{"formula": "WNi3Cu2", "sg": "P21/m", "xc": "r2SCAN", "magnetic moment per atom [μB/atom]": 0.00}
{"formula": "TiCu3Au2", "sg": "P4/mmm", "xc": "r2SCAN", "remark": "the magnetic order is undecided", "magnetic moment per atom [μB/atom]": 0.00}
{"formula": "MgZn2Be2Te5", "sg": "C2", "xc": "r2SCAN+rVV10", "mass density [g/cc]": 5.06, "decomposition energy (negative if stable) [meV atom⁻¹]": 24, "atomization energy per atom [eV atom⁻¹]": 3.13}
{"formula": "CrIr2MoO10", "sg": "Pc", "xc": "r2SCAN", "mean atomic volume [Å3/atom]": 10.7}